DFT results

the aqueous cleavage of the Si-Si bond of SiHF-Si on an edge of a ten-atom cage cut from silicon and capped with H, as on a (100) face (a cluster model of silicon) by OH⁻ with N(CH3)4⁺, 3 further explicit waters, etchant at 1 mol/L, its parts already together, associative path
functional: ωB97M-V/SMD//B3LYP-D4
remark: this method missed its lab check; the change with temperature is unreliable; rough, as its top isn't a saddle
ΔG‡ at 80 °C (maximum rise in G from the reactants or any prior minimum): 34.1 kJ mol⁻¹
base-10 logarithm of the per-bond Eyring rate in s⁻¹ at 80 °C and a pre-associated etchant concentration of 1 mol L⁻¹: 7.8

amorphous phase of In-Ga-Zn-O with 2:1:1 cation stoichiometry, O atom (neighbours Ga at 2.03 Å (which has 5 O), In at 2.11 Å (5 O), In at 2.14 Å (5 O), In at 2.24 Å (4 O); 2.49 Å from the defect) at an O vacancy holding one H (charge +1; as H on metal; the missing O was bonded to 3 In; nearest metals In at 1.9 Å, In at 2.1 Å, In at 2.3 Å, In at 3.1 Å and Ga at 3.3 Å)
functional: HSE06 on r2SCAN geometries
remark: such values missed their lab check; a learned potential made the glass; the sign means little, as η is near 1
¹⁷O QCC (C_Q): 1.83 MHz
asymmetry parameter of the nuclear quadrupole interaction: 0.83